Task: estimate the r2SCAN+rVV10 result for the Y2ZnSe4(1 1 1) surface (Fd-3m, No. 227) (top layer a half-occupied layer of Y, then Zn, from the bulk band edges).
Answer: ionization energy 4.67 eV

Task: estimate the hybrid DFT (HSE06) result for the Cu2CdGeSeS3(1 1 -2) surface (Cm, No. 8) (top layer Cu, then S, from the bulk band edges).
Answer: ionization energy 5.80 eV

Q: What does hybrid DFT (HSE06) give for the AgCuIn2S4(1 1 0) surface (I-4, No. 82) (top layer CuInS2, then S, from the bulk band edges)?
A: The ionization energy is 6.07 eV.

Q: What does hybrid DFT (HSE06) give for the (1 1 1) facet of Y2(CO3)3 (yttrium carbonate) (I213, No. 199) (top layer 3 O, then 3 O, 3 O and 3 C, from the bulk band edges)?
A: The ionization energy is 9.02 eV.

Task: estimate the hybrid DFT (HSE06) result for the CuGaSnS4(1 1 0) surface (I-4, No. 82) (top layer a half-occupied layer of GaS2, then CuSnS2, from the bulk band edges).
Answer: ionization energy 6.56 eV

Task: estimate the DFT (r2SCAN) result for the (0001) facet of aphthitalite (tripotassium sodium disulfate) (top layer a half-occupied layer of Na, then K, from the bulk band edges).
Answer: ionization energy 4.75 eV

Q: What does hybrid DFT (HSE06) give for the (1 1 1) facet of TlMoO2(PO4) (Fddd, No. 70) (top layer O, then O and TlO, from the bulk band edges)?
A: The ionization energy is 8.35 eV.

Q: What does hybrid DFT (HSE06) give for the YCuHfS4(0 0 1) surface (Imma, No. 74) (top layer Hf2S4, then Cu, from the bulk band edges)?
A: The ionization energy is 5.93 eV.

Task: estimate the DFT (r2SCAN) result for the (0001) surface of La2TeF4 (R-3m) (ending in F over F and La, from the bulk band edges).
Answer: ionization energy 4.04 eV

Q: What does r2SCAN+rVV10 give for the Cu2HgSiTe2Se2(1 1 0) surface (C2, No. 5) (top layer a half-occupied layer of Hg, then Te, from the bulk band edges)?
A: The ionization energy is 4.59 eV.

Task: estimate the hybrid DFT (HSE06) result for the α-lanthanum scandium borate(1 0 -2) surface (top layer a half-occupied layer of B4O12, then LaSc3, from the bulk band edges).
Answer: ionization energy 8.47 eV

Q: What does DFT (r2SCAN) give for the Ba2MgB6O12(10-11) surface (R-3, No. 148) (top layer O, then O and 2 B, from the bulk band edges)?
A: The ionization energy is 7.03 eV.

Q: What does DFT (r2SCAN) give for the BiAl(BO3)2(1 0 -1) surface (C2, No. 5) (top layer O, then O and O, from the bulk band edges)?
A: The ionization energy is 8.57 eV.

Q: What does DFT (r2SCAN) give for the (100) surface of Tl2Zn(SO4)2·6H2O (P21/c) (ending in O over O and TlH, from the bulk band edges)?
A: The ionization energy is 7.04 eV.

Q: What does hybrid DFT (HSE06) give for the (10-1) surface of MgHgS2 (Cm) (ending in S over MgHgS, from the bulk band edges)?
A: The ionization energy is 6.71 eV.

Q: What does hybrid DFT (HSE06) give for the AgGaTeSe(0 1 1) surface (I212121, No. 24) (top layer Se, then Ga, from the bulk band edges)?
A: The ionization energy is 5.79 eV.

Q: What does DFT (r2SCAN) give for the (010) surface of monoclinic Y2O3 (C2/m) (ending in Y2O3 over Y2O3, from the bulk band edges)?
A: The ionization energy is 4.96 eV.

Task: estimate the r2SCAN+rVV10 result for the Cs3SbS3(1 0 0) surface (P213, No. 198) (top layer S, then 2 Cs, from the bulk band edges).
Answer: ionization energy 3.88 eV

Task: estimate the hybrid DFT (HSE06) result for the ReO3-type iron(III) fluoride(1 1 1) surface (Pm-3m, No. 221) (top layer a half-occupied layer of F, then Fe, from the bulk band edges).
Answer: ionization energy 12.24 eV

Q: What does hybrid DFT (HSE06) give for the Ba3In2P4(0 0 1) surface (C2/c, No. 15) (top layer a half-occupied layer of Ba, then In, from the bulk band edges)?
A: The ionization energy is 3.66 eV.

Q: What does hybrid DFT (HSE06) give for the NaMoSbO5(1 1 0) surface (P21/c, No. 14) (top layer Na, then O, from the bulk band edges)?
A: The ionization energy is 6.72 eV.

Task: estimate the hybrid DFT (HSE06) result for the Y6ZrO12(21-31) surface (R-3, No. 148) (top layer 2 O (out of 3 O), then O, 2 O, Y, Y, Y2Zr, Y, Y, 2 O, O, 3 O and 3 O, from the bulk band edges).
Answer: ionization energy 6.55 eV

Task: estimate the DFT (r2SCAN) result for the Sr2WO5(1 0 0) surface (C2/c, No. 15) (top layer Sr, then 2 O, from the bulk band edges).
Answer: ionization energy 3.67 eV

Q: What does hybrid DFT (HSE06) give for the NiV2O6·4H2O(0 0 1) surface (C2/c, No. 15) (top layer H, then O (out of VO2H2), O, VOH2 (out of VO2H2) and 2 O, from the bulk band edges)?
A: The ionization energy is 8.30 eV.